At the r2SCAN+U level, LiFeTe2O6 (P3) shows a volume of 14.1 Å³ per atom.